{"compound": "SnCuO2", "system": "freestanding sheet", "method": "PW91", "remark": "doubtful", "density of states within about 0.2 eV of the Fermi level [states/eV per atom]": 0.232}
{"compound": "Pb5As", "space_group": "R32, #155", "method": "DFT-PBE", "density of states within about 0.2 eV of the Fermi level [states/eV per atom]": 0.557}
{"compound": "PdPtNi2Si4", "space_group": "Pm", "system": "+1.5% uniaxial strain along [010]", "method": "DFT-PBEsol", "density of states within about 0.2 eV of the Fermi level [states/eV per atom]": 0.247, "energy relative to the unstrained cell [meV/atom]": 0.910, "uniaxial stress, positive in tension [GPa]": 1.582}
{"compound": "TiBiFe2O6", "space_group": "R3, #146", "method": "DFT-r2SCAN", "density of states within about 0.2 eV of the Fermi level [states/eV per atom]": 0.701, "largest spin moment on one atom [μB]": 3.789}
{"compound": "TaMoS4", "space_group": "P-6m2", "method": "vdW-DF-cx", "density of states within about 0.2 eV of the Fermi level [states/eV per atom]": 0.391}
{"compound": "B20 nickel monosilicide", "space_group": "P2_13, #198", "method": "WC", "density of states within about 0.2 eV of the Fermi level [states/eV per atom]": 0.334}
{"compound": "Pt3Cd3Pb2", "space_group": "Pmm2, #25", "system": "on the lattice of Pt3Cd3Sn2", "method": "rSCAN", "remark": "doubtful", "density of states within about 0.2 eV of the Fermi level [states/eV per atom]": 0.342}
{"compound": "Au3CuSn4", "space_group": "C2/m, #12", "system": "-1% biaxial strain in the (001) plane", "method": "optB88-vdW", "density of states within about 0.2 eV of the Fermi level [states/eV per atom]": 0.355, "energy relative to the unstrained cell [meV/atom]": 1.221, "mean in-plane stress, positive in tension [GPa]": -0.898}
{"compound": "NaCl-type scandium bismuthide", "system": "+0.5% uniaxial strain along [111]", "method": "DFT-PBE", "density of states within about 0.2 eV of the Fermi level [states/eV per atom]": 0.196, "mean Fermi velocity [10⁵ m/s]": 6.434, "energy relative to the unstrained cell [meV/atom]": 0.125, "uniaxial stress, positive in tension [GPa]": 0.283}
{"compound": "HfTiSi2", "space_group": "Pmc21", "system": "-1.2% uniaxial strain along [100]", "method": "DFT-PBEsol", "density of states within about 0.2 eV of the Fermi level [states/eV per atom]": 0.288, "energy relative to the unstrained cell [meV/atom]": 1.596, "uniaxial stress, positive in tension [GPa]": -2.430}
{"compound": "TaGeSi", "space_group": "Cm, #8", "method": "PW91", "density of states within about 0.2 eV of the Fermi level [states/eV per atom]": 0.263}
{"compound": "FeCoNiPt", "space_group": "P4/mmm, #123", "system": "on the lattice of FePdNiPt", "method": "WC", "density of states within about 0.2 eV of the Fermi level [states/eV per atom]": 0.875, "spin polarisation near the Fermi level [%]": -61.13, "largest spin moment on one atom [μB]": 2.960}